DFT results

TiHfRa2O6 (Fm-3m, cubic), (110) facet
functional: DFT-r2SCAN
surface energy: 1.2 J/m2